{"compound": "Sr₄MnRe₃Si₄", "space_group": "No. 121", "method": "HSE06", "remark": "not the ground state", "calculated energy band gap [eV]": 0.0}
{"compound": "ScAgCuAl", "space_group": "No. 216", "system": "Cd-for-Al substitution, sublattice concentration 1/8", "method": "r²SCAN", "a [angstrom]": 6.400, "mean dopant–neighbour distance over the 8 closest atoms [angstrom]": 2.846, "per-atom volume change ΔV/V0 [%]": 0.973}
{"compound": "AuAg₄In", "space_group": "No. 156", "system": "(112̄0) face, slab thickness = 4.4 Å", "method": "LDA", "remark": "doubtful: it includes the strain energy of another functional's geometry", "surface energy γ [J m-2]": 1.3}
{"compound": "ZrTi₂GeO₈", "space_group": "No. 35", "system": "(010) face, slab thickness = 9.9 Å", "method": "HISS", "calculated energy band gap [eV]": 3.4}